Simulation summary

## RhZn<sub>3</sub> [P6<sub>3</sub>/mmc, #194]
r2SCAN meta-GGA results
energy width ΔE of the hyperbolic window: 0.00 eV
interband ε<sub>2</sub> averaged over 800–2500 nm: 21

## CaPtCuGa<sub>2</sub> [I-4m2, #119]
r2SCAN meta-GGA results
energy width ΔE of the hyperbolic window: 0.00 eV
interband ε<sub>2</sub> averaged over 800–2500 nm: 37

## Ca<sub>2</sub>Si<sub>3</sub> [Cmcm, #63]
r2SCAN meta-GGA results
energy width ΔE of the hyperbolic window: 0.00 eV
interband ε<sub>2</sub> averaged over 800–2500 nm: 28

## SrRhGa<sub>4</sub>Ge<sub>2</sub> [P4/mmm, #123]
r2SCAN meta-GGA results
energy width ΔE of the hyperbolic window: 0.00 eV
interband ε<sub>2</sub> averaged over 800–2500 nm: 36

## Ti<sub>3</sub>RhGe<sub>2</sub> [Immm, #71]
r2SCAN meta-GGA results
energy width ΔE of the hyperbolic window: 0.00 eV
interband ε<sub>2</sub> averaged over 800–2500 nm: 34

## Ni6CuAl5 [Immm]
r2SCAN meta-GGA results
energy width ΔE of the hyperbolic window: 0.00 eV
interband ε<sub>2</sub> averaged over 800–2500 nm: 11

## FeNi [P6<sub>3</sub>/mmc, #194]
r2SCAN meta-GGA results
energy width ΔE of the hyperbolic window: 0.00 eV
interband ε<sub>2</sub> averaged over 800–2500 nm: 32

## NbV<sub>2</sub>W<sub>3</sub> [C2/m, #12]
r2SCAN meta-GGA results
energy width ΔE of the hyperbolic window: 0.00 eV
interband ε<sub>2</sub> averaged over 800–2500 nm: 38

## Ca<sub>2</sub>Au<sub>3</sub>ZnGa<sub>4</sub> [P-4m2, #115]
r2SCAN meta-GGA results
energy width ΔE of the hyperbolic window: 0.00 eV
interband ε<sub>2</sub> averaged over 800–2500 nm: 28

## Y<sub>3</sub>PN<sub>5</sub> [I4/mcm, #140]
r2SCAN meta-GGA results
energy width ΔE of the hyperbolic window: 0.00 eV
interband ε<sub>2</sub> averaged over 800–2500 nm: 4.7

## Ca<sub>4</sub>In<sub>3</sub>Sn [P4/mmm, #123]
r2SCAN meta-GGA results
energy width ΔE of the hyperbolic window: 0.00 eV
interband ε<sub>2</sub> averaged over 800–2500 nm: 22

## La4Ni3Au [Pmm2]
r2SCAN meta-GGA results
energy width ΔE of the hyperbolic window: 0.00 eV
interband ε<sub>2</sub> averaged over 800–2500 nm: 29

## CaZn<sub>5</sub>Al<sub>7</sub> [Imm2, #44]
r2SCAN meta-GGA results
energy width ΔE of the hyperbolic window: 0.00 eV
interband ε<sub>2</sub> averaged over 800–2500 nm: 94

## PdAg<sub>2</sub>Ga<sub>8</sub> [C2/m, #12]
r2SCAN meta-GGA results
energy width ΔE of the hyperbolic window: 0.00 eV
interband ε<sub>2</sub> averaged over 800–2500 nm: 65

## LaAuZn [P6<sub>3</sub>/mmc, #194]
r2SCAN meta-GGA results
energy width ΔE of the hyperbolic window: 0.00 eV
interband ε<sub>2</sub> averaged over 800–2500 nm: 43

## TiP-type ZrAs [P63/mmc]
r2SCAN meta-GGA results
energy width ΔE of the hyperbolic window: 0.00 eV
interband ε<sub>2</sub> averaged over 800–2500 nm: 35